r2SCAN molecular dynamics run on (110)-oriented Si slab with one Si-H bond per top atom, to which 1.6 HF per nm² is then added, recoil ejection of H from the surface, H bonded to 1 surface Si atom and 0.71 Å lower than the highest atom, initial velocity along the outward normal, 1.25 nm² supercell, T = 0 K (remark: this method missed its lab check on differences between elements' cohesive energies; from the kinematics of one elastic head-on hit from behind, so not a sputtering threshold) finished: minimum He ion energy to give the threshold recoil = 6.72 eV, minimum Ne ion energy to give the threshold recoil = 23.8 eV, minimum Ar ion energy to give the threshold recoil = 45.0 eV, minimum Kr ion energy to give the threshold recoil = 91.9 eV, minimum Xe ion energy to give the threshold recoil = 143 eV, minimum electron energy to give the threshold recoil = 1.98 keV